Computed values

## Si3N4, recoiling N atom, β-Si3N4 structure, on a threefold axis, bonded to 3 Si, 182-atom cell at 0 K, kicked about 3° off [-1010], 50° from pointing at a bonded neighbour, on a line that passes 1.3 Å from the Si atom 1.1 Å ahead, one trajectory after a recoil of 14.3 eV
r2SCAN molecular dynamics results
number of N lattice sites left unoccupied: 0.00
number of Si lattice sites left unoccupied: 0.00
number of displaced atoms remaining (interstitial, off-site or antisite): 1
number of atoms that replaced another atom of the same element: 0.00
final PKA distance d_final from its starting site: 1.4 Å